Computed values

free-standing rock-salt (Fm-3m) MgO(100) slab with 8 cation layers, in-plane lattice relaxed, with areas as cut, bare by one-shot HSE06 on r2SCAN+rVV10 orbitals and geometries (remark: not checked against measurements) -> surface energy per unit area (mean of both faces) 0.96 J/m2, energy relative to the bulk rock salt (Fm-3m) phase 131.3 meV per cation
[In(H$_{2}$O)$_{6}$]³⁺ + C$_{3}$H$_{3}$N$_{2}$⁻ ⇌ [In(C$_{3}$H$_{4}$N$_{2}$)(OH)(H$_{2}$O)$_{4}$]²⁺ + H$_{2}$O in water, ligand, in any protonation state: imidazole by r2SCAN-D4/SMD//B3LYP-D4 with no outer waters (remark: the same calculation in ωB97M-V/SMD missed its lab check; the method's mean absolute error on like measurements is 8.8 log units) -> log10 of the complex formation constant at 25 °C 24.7